Computed values

Formula  Case  Theory  Minimum Ni–Rh separation [Å]  Smallest distance between two Ni atoms [Å]  Ni solute Bader net charge [e]  Segregation-induced normal expansion of the grain boundary, relative to the undecorated boundary [Å]
Ni at the Σ11 (113)[1-10] symmetric tilt grain boundary in fcc Rh  substitutional at Rh site, 8.35 solute atoms/nm²  r2SCAN  2.46  2.69  0.23  -0.16